Simulation summary

compound, symmetry, case, method, remark, result
MgCdSeTe, P3m1, -, PBEsol+D3(BJ), doubtful, mean electronic relative permittivity 6.731; long-wavelength refractive index (mean over directions) 2.595
Sn2TeSe, P4/mmm, on the lattice of Pb2TeSe, rev-vdW-DF2, -, computed band gap 0.00 eV